First-principles data

compound  space group  system  theory  remark  result
SrAgIn2Ge  I4mm  -  r2SCAN  -  formation energy per atom -0.42 eV atom⁻¹
LiCdIrH6  F-43m  -  PBEsol  without LO-TO splitting  highest Γ-point phonon frequency 2111 cm^-1
Ti2PdAl3  R-3m  -  PBEsol  without LO-TO splitting  highest Γ-point phonon frequency 525 cm^-1
anti-CdCl2-type Y2C  -  +1.6% biaxial strain in the (0001) plane  BEEF-vdW  -  lowest zone-center optical phonon frequency (negative if imaginary) 123.8 cm^-1